Calculated properties

| formula | symmetry | case | theory | net magnetic moment μ [μ_B/atom] |
|---|---|---|---|---|
| NaCrTiS4 | Cm | at 10 GPa | TPSSh | 0.4 |
| Ti₂Pr₂O₅S₂ | #139 | - | HSE06 hybrid DFT | 0.4 |
| CoIrLaO₆ | #149 | - | HSE06 hybrid DFT | 0.3 |
| Sn₂VTiO₈ | #71 | - | mBEEF | 0.1 |
| ordered TiCd₀.₇₅Hg₀.₂₅ | #139 | - | HSE06 hybrid DFT | 0.7 |
| FeLiF₆ | #148 | [0001]–[112̄0] shear strain: +5.4% | GGA-PBEsol | 0.4 |
| SnCo₈ | #139 | - | HSE03 | 1.6 |
| Ni₁₀CoMn | #12 | - | DFT-LDA | 0.9 |